Calculated properties

1. rutile GeO2 [P42/mnm], vanadium (V, which isn't a vacancy) on Ge's site, charge 0, spin 1/2, about D2h symmetry, nucleus: Ge with 6 O at 1.87 to 1.91 Å, 3.44 Å from the atom with the most spin, mean of 4 alike: r2SCAN on HSE06 geometries quadrupole coupling eQVzz/h of ⁷³Ge 16.5 MHz, net spin on the atom (in its Voronoi cell) 0.000 electrons